a shorted capacitor of wurtzite GaN (0001) between O-ended RuO2(101) electrodes, 8 cation planes thick, rutile RuO2 strained to fit the film, single domain; spin-polarized r2SCAN+rVV10 on geometries relaxed without spin (remark: the same calculation in HSE06 missed its lab check; the electrode is strained by up to 5.2%; an electrode reconstructed; an interface reacted; in GaN, electron barriers came out too high and hole barriers too low); Φ$_n$ (P pointing away from the interface): 1.64 eV; electron Schottky barrier height with polarization pointing toward the interface: 0.82 eV; Schottky barrier for holes Φ$_{Bp}$ (P away from the contact): 0.71 eV; hole Schottky barrier height with polarization pointing toward the interface: 1.53 eV